Compound, Space group, Case, Theory, Remark, Result
Ti3Ru (110), P4/mmm, 4.3 Å slab, GGA-PBEsol, -, surface energy σ 2.10 J m⁻²
MgLa3Al (001), Cmcm, 8.2 Å slab, r2SCAN+D3(BJ)+SOC, -, surface energy σ 0.93 J m⁻²
Mg4Zn3, R-3, "neutral boron at an interstitial site, 28 atoms per supercell", LDA, -, "near-Fermi-level density of states (DOS, window half-width ≈ 0.4 eV) 0.314 states/eV per atom"
TaW5 (100), C2/m, 19.0 Å slab, r2SCAN+SOC, -, calculated electronic band gap 0.00 eV
Ba4Ag3Ga, Pmm2, -, HISS, -, "near-Fermi-level density of states (DOS, window half-width ≈ 0.4 eV) 0.656 states/eV per atom"
AgSn2Sb3, Cc, "neutral Sn vacancy (site 1 of 2), 36-atom cell", HSE06, doubtful: a label or description may not fit the structure that was computed, "near-Fermi-level density of states (DOS, window half-width ≈ 0.4 eV) 0.125 states/eV per atom"
NiCuZnAl, F-43m, -, GGA-PBEsol, -, elastic stiffness coefficient c44 112.5 GPa; Voigt-Reuss-Hill Poisson ratio ν_VRH 0.346
Ta3Mo2, P4/mmm, "neutral molybdenum vacancy (site 2 of 2), 40 atoms per supercell", GGA-PBEsol, -, "near-Fermi-level density of states (DOS, window half-width ≈ 0.4 eV) 0.885 states/eV per atom"
W2Mo3S9Se, -, two-dimensional crystal, r2SCAN+D3(BJ)-ATM, doubtful, E_vac − E_VBM 5.87 eV
KLaYMnO5, Imm2, -, SevenNet-0 (machine-learned potential), -, highest zone-center phonon frequency of the computed cell 516.7 cm-1
MgScAlO4, Imma, "neutral scandium-on-aluminum antisite defect, vs. pure elements, 28 atoms/cell", LDA, doubtful: it includes the strain energy of another functional's geometry, energy of formation -1.37 eV
MnFeGa12, Amm2, "neutral gallium vacancy (next to 2 Fe and 9 Ga), 28 atoms per supercell", HSE06, -, "near-Fermi-level density of states (DOS, window half-width ≈ 0.4 eV) 0.239 states/eV per atom"
LaScAl2 (110), P4/mmm, 5.0 Å slab, GGA-PBEsol, -, calculated electronic band gap 0.00 eV
CuCNS, P63mc, "Co substituting for Cu, 1 in 8", r²SCAN, -, lattice parameter a 3.766 Å; length of lattice vector c 10.96 Å; mean distance between the dopant and the closest atom 1.889 Å; relative change in volume per atom -0.739 %
ScWN3, P21/m, -, GGA-PBEsol, -, calculated E_g^dir 1.636 eV
Sc8InS4 (101), I4/m, 6.9 Å slab, HSE06, -, "near-Fermi-level density of states (DOS, window half-width ≈ 0.2 eV) 0.490 states/eV per atom"